Calculated properties

We ran MACE-MPA-0 (machine-learned potential) on AlNbO4 in #115 (remark: without LO-TO splitting) and found that its highest optical phonon frequency at Γ is 690 cm⁻¹.